DFT results

formula	space group	theory	energy offset between the first and second valence bands [eV]
BaAg2SiTe3S	Cm	r2SCAN+rVV10	1.09